Simulation summary

HSE06 gives interstitial H near the interface of SiO2 on relaxed Si0.25Ge0.75(001) (z = 1.8 Å into Si$_{0.25}$Ge$_{0.75}$ from interface 2, at charge +1 1 Ge and 1 Si neighbours, at charge -1 1 Si neighbours) (remark: one site in one model; a metastable level; this method missed its lab check; includes rebonding) a vertical transition level relative to the valence band maximum of Si$_{0.25}$Ge$_{0.75}$, q = +1 → 0 of 0.77 eV, an E(q = 0, geometry of q = +1) − E(q = 0, relaxed geometry) of 0.54 eV, a vertical transition level relative to the valence band maximum of Si$_{0.25}$Ge$_{0.75}$, q = 0 → +1 of -0.36 eV, an E(q = +1, geometry of q = 0) − E(q = +1, relaxed geometry) of 0.59 eV and an offset ΔQ of the potential energy minima in the configuration coordinate diagram, +1/0 of 4.6 amu^½ Å.